DFT results

formula; symmetry; theory; mean ε2 over 800–2500 nm (interband only, no Drude term)
PuPd5; Cmmm; r2SCAN; 34
trigonal Zr₂CuZn₆; P3̄m1, No. 164; r2SCAN; 45
orthorhombic CaIr₅P₂; Immm, No. 71; r2SCAN; 27
monoclinic Ag₅Au₄Sn; C2/m, No. 12; r2SCAN; 38
monoclinic Au₂SbSe; Cm, No. 8; r2SCAN; 16
Pd8CuBi2; C2/m; r2SCAN; 44
HfTiCu2Ge4; P4mm; r2SCAN; 32
orthorhombic Cu₆Au₅Sb; Immm, No. 71; r2SCAN; 51
Ti4MnAl3; P4/mmm; r2SCAN; 37
tetragonal ordered Hf₀.₅Ti₂.₅Ru₂; P4/mmm, No. 123; r2SCAN; 34
orthorhombic Y₄NiGe₈; Pmm2, No. 25; r2SCAN; 32
Hf5NiSb3; P63/mcm; r2SCAN; 37
Sc3CuSi3; C2/m; r2SCAN; 32
orthorhombic HfIrPt; Cmcm, No. 63; r2SCAN; 26
V4GaC2Sb; P-6m2; r2SCAN; 47
orthorhombic TiV₂Ru; Immm, No. 71; r2SCAN; 32